Calculated properties

low-density a-InGaZnO₄ (ρ = 5.24 g/cm³), O atom (neighbours Ga at 1.83 Å (which has 4 O), Zn at 1.88 Å (3 O), Zn at 1.90 Å (3 O); 3.28 Å from the defect) at an O vacancy (charge 0; the missing O was bonded to 1 In and 2 Zn; nearest metals In at 1.7 Å, Zn at 1.7 Å, Zn at 2.9 Å, Ga at 3.1 Å and Ga at 3.3 Å) by LAK ΔSCF on r2SCAN geometries (remark: not checked against measurements; a learned potential made the glass) => O 1s core-level shift (CLS) from the mean O binding energy in the pristine film 0.84 eV